Li2AgF3 [P-3m1], at 1.5 GPa; DFT (PBEsol); electron band mass: 1.06 m₀
PTlF6 [R-3]; DFT (PBEsol) (remark: doubtful); electron band mass: 0.74 m₀
LaScH2I4 [C2/m]; r²SCAN+D3(BJ) (remark: doubtful); electron band mass: 1.86 m₀
Ba3GeS4 [P4/mmm]; r2SCAN meta-GGA; electron band mass: 0.28 m₀
Ge2H4O2SSe [Pc], at 3 GPa; r²SCAN+D3(BJ)-ATM; electron band mass: 0.82 m₀
PdGeS2Se [C2/m], +1.5% biaxial strain in the (010) plane; r²SCAN+rVV10; electron band mass: 0.43 m₀
CaGeO3 wollastonite [P-1], +2.4% biaxial strain in the (001) plane, other dimensions held; DFT (PBEsol); electron band mass: 0.44 m₀
Ba2PbTiO6 [Fm-3m]; DFT (PBEsol); electron band mass: 0.37 m₀
ScInAl2N4 [C2/m]; mBJ; electron band mass: 0.71 m₀
C6H7NO3 [P21/m], at 1.5 gigapascals; r²SCAN+D3(BJ); electron band mass: 2.59 m₀
SnS2 [R-3m], at 4 gigapascals; TASK; electron band mass: 0.41 m₀
WSe2 [P-6m2], at 1 gigapascals; DFT-LDA; electron band mass: 0.47 m₀
SeO2 [P212121], at 2 gigapascals; rev-vdW-DF2; electron band mass: 0.76 m₀
cubic BaZrO3; HSE06 hybrid DFT; electron band mass: 0.49 m₀
cubic double perovskite Pb2ScTaO6; DFT (PBEsol); electron band mass: 0.27 m₀
C2H9N4Te4P [Cc]; HISS (remark: doubtful); electron band mass: 1.06 m₀
MgZrSi2O7 [C2]; HLE16 (remark: doubtful); electron band mass: 6.89 m₀
Mn2HfWO8 [Cmmm]; r2SCAN meta-GGA (remark: doubtful); electron band mass: 1.51 m₀
C5As4 [R3c]; HSE06+D3(BJ); electron band mass: 1.66 m₀
C4H5N3O2 [P1], at 6 GPa; vdW-DF-cx (remark: doubtful); electron band mass: 2.19 m₀
C2As2F12N2Te4 [P21/c]; BEEF-vdW (remark: doubtful); electron band mass: 4.74 m₀
C14H12Cl6Si2 [P-1]; rVV10 (remark: doubtful: the cell isn't fully relaxed); electron band mass: 2.29 m₀
SbF4 [P1]; rev-vdW-DF2; electron band mass: 1.04 m₀
scheelite-type YVO4, under biaxial strain of +2.4% in the (100) plane, other dimensions fixed; DFT (PBEsol) (remark: doubtful); electron band mass: 2.80 m₀